Simulation summary

Task: estimate the r2SCAN+rVV10 result for a freestanding nanosheet of polar Pmn2_1-phase HfO2 with (110) faces and 5 cation layers (Miller indices referred to a 3.4 × 5.1 × 3.8 Å cell, 1 HF adsorbed per 47 Å² surface cell on each side) (remark: not checked against measurements).
Answer: surface stress along the cell's 7.23 Å edge (positive if tensile) 3.15 N/m, surface stress perpendicular to the cell's 7.23 Å edge (positive if tensile) 3.19 N/m and magnitude of the shear surface stress along the cell's 7.23 Å edge 0.08 N/m